MACE-MPA-0 (machine-learned potential) predicts that NaLiO2 [Cmmm, orthorhombic] (remark: doubtful: the cell and its end members may not have kept one structure) has an energy of mixing from LiO and NaO in the P42/mnm structure of 24.22 meV/atom.